Computed values

compound	space group	system	method	result	measured
NiAs-type PtSb	P63/mmc	-	r2SCAN	mass per unit volume 12.55 g cm⁻³; E_hull (compound itself excluded from the hull) 10 meV per atom; electronic density of states at the Fermi level N(EF) 0.43 per eV per atom	-
potassium zinc tin selenide (K2ZnSnSe4)	#121	-	r2SCAN	mass per unit volume 4.36 g cm⁻³; E_hull (compound itself excluded from the hull) -1 meV per atom; cohesion energy 3.07 eV/atom	-
silver magnesium bromide (Ag2MgBr4)	#121	-	r²SCAN+rVV10	mass per unit volume 4.44 g cm⁻³; E_hull (compound itself excluded from the hull) 85 meV per atom; cohesion energy 2.89 eV/atom	-
Ba3CaGe2	P21/m	-	r²SCAN+rVV10	mass per unit volume 4.68 g cm⁻³; E_hull (compound itself excluded from the hull) 1 meV per atom; cohesion energy 3.53 eV/atom	-
erbium tantalum oxide (ErTa3O9)	#11	-	r2SCAN	mass per unit volume 9.44 g cm⁻³; E_hull (compound itself excluded from the hull) 1 meV per atom	-
Y36Ir12CO12	#25	without spin polarization	r2SCAN	mass per unit volume 7.72 g cm⁻³; cohesion energy 6.17 eV/atom; electronic density of states at the Fermi level N(EF) 0.60 per eV per atom	-
alpha-strontium metasilicate	#15	-	r²SCAN+rVV10	mass per unit volume 3.69 g cm⁻³; E_hull (compound itself excluded from the hull) -46 meV per atom; cohesion energy 6.35 eV/atom	density 3.65 g/cm³ (monoclinic)
potassium cadmium oxide (K6CdO4)	#186	-	r²SCAN+rVV10	mass per unit volume 3.24 g cm⁻³; E_hull (compound itself excluded from the hull) -35 meV per atom; cohesion energy 2.97 eV/atom	-
Li60Ta11PO60	#12	-	r2SCAN	mass per unit volume 4.48 g cm⁻³; E_hull (compound itself excluded from the hull) 29 meV per atom; cohesion energy 5.17 eV/atom	-
palladium telluride (Pd5Te6)	#12	-	r²SCAN+rVV10	mass per unit volume 8.43 g cm⁻³; E_hull (compound itself excluded from the hull) 80 meV per atom; cohesion energy 3.67 eV/atom; electronic density of states at the Fermi level N(EF) 0.63 per eV per atom	-
Ag4CdGe2S7	#9	-	r²SCAN+rVV10	mass per unit volume 4.88 g cm⁻³; E_hull (compound itself excluded from the hull) 6 meV per atom; cohesion energy 3.48 eV/atom	-
Sc3InS6	C2/c	-	r²SCAN+rVV10	mass per unit volume 3.42 g cm⁻³; E_hull (compound itself excluded from the hull) 27 meV per atom; cohesion energy 5.20 eV/atom	-
Ho2IrGe	Amm2	-	r2SCAN	mass per unit volume 11.39 g cm⁻³; E_hull (compound itself excluded from the hull) 22 meV per atom; electronic density of states at the Fermi level N(EF) 0.51 per eV per atom	-
lutetium gallium tantalum oxide (Lu7GaTa8O32)	#5	-	r²SCANh	mass per unit volume 9.40 g cm⁻³; E_hull (compound itself excluded from the hull) 15 meV per atom	-
Bi16Ge16RuTe47	#1	-	r²SCAN+rVV10	mass per unit volume 6.59 g cm⁻³; E_hull (compound itself excluded from the hull) 50 meV per atom; cohesion energy 3.02 eV/atom; electronic density of states at the Fermi level N(EF) 0.14 per eV per atom	-
strontium molybdenum telluride (SrMo6Te6)	#174	-	r²SCAN+rVV10	mass per unit volume 6.96 g cm⁻³; E_hull (compound itself excluded from the hull) -20 meV per atom; cohesion energy 4.61 eV/atom; electronic density of states at the Fermi level N(EF) 0.15 per eV per atom	-